Calculated properties

1. SnGe5C6 (space group P31m): LDA average volume per atom 12.3 Å3/atom
2. HfN3NbTi(010) slab (space group Imm2, no. 44), 4.4 Å thick layer: PBEsol γ_surf 1.56 J m-2
3. hcp Mg (space group P63/mmc), (0001) surface, 5.2 Å film: PBE+D3(BJ) (remark: doubtful) density of states within about 0.2 eV of the Fermi energy 0.575 states/eV per atom
4. NiAs-type PtSn(10-10) slab, 10.7 Å thick layer: WC (remark: doubtful: it includes the strain energy of another functional's geometry) γ_surf 1.08 J m-2
5. CaSb2Zn2(11-20) slab (space group P-3m1, no. 164), 6.6 Å thick layer: LDA CBM depth below vacuum 3.90 eV
6. In2MoO6(001) slab (space group P42/mnm, no. 136), 9.6 Å thick layer: PBEsol (remark: doubtful: it includes the strain energy of another functional's geometry) γ_surf 1.21 J m-2
7. MoSeTe (space group P-3m1, no. 164): rSCAN (remark: doubtful: it includes the strain energy of another functional's geometry) ΔEf -0.51 eV/atom
8. Cu (space group Fm-3m), neutral Cu vacancy, 27-atom cell, from the pure elements: SevenNet-0 (machine-learned potential) ΔEf 0.93 eV [measured: Cu (Fm-3m): vacancy formation energy 1.28 eV (monovacancy)]